AlCu2N2ScSr2 in Imma | r²SCAN | mean nearest-neighbor distance dNN(Sc): 1.917 Å